clean Ge(100)-p(2×2) buckled-dimer surface after addition of 3.1 HF per nm², recoil ejection of F from the surface, F recoil perpendicular to and away from the surface, outermost site, 1 F–Ge surface bond, cell area 1.28 nm², 0 K; DFT (r2SCAN); bond length d_F–Ge to the substrate before the impulse: 1.78 Å; pre-kick Bader charge of the kicked F: -0.68 e